DFT results

1. a-SiO2 (4.1 OH/nm²), reaction [C5H9O2]* + Ru(EtCp)2 → EtCp* + [C5H9O2]Ru(EtCp) (Ru(EtCp)2 = bis(ethylcyclopentadienyl)ruthenium) at a full inhibitor layer of pivalic acid (bound by tBuCOOH + OH* → C5H9O2* + H2O; 2.8 per nm²), less one molecule per cell,, 1.45 nm² supercell: rev-vdW-DF2//r²SCAN+rVV10 (remark: not checked against measurements; from a constrained structure, not a true saddle; one patch of a glass that a learned potential made; the slab has a lower form) transition-state energy (relative to the separated reactants) 4.22 eV, activation barrier (from the adsorbed state) 5.12 eV